First-principles data

crystal, space group, functional, remark, formation energy per atom [eV per atom]
PbSi₅Ge₃C₃, Cm, PET-MAD-S 1.6 (machine-learned potential), -, 0.37
InGaSbP, Cm, GGA-PBE, doubtful: it includes the strain energy of another functional's geometry, -0.18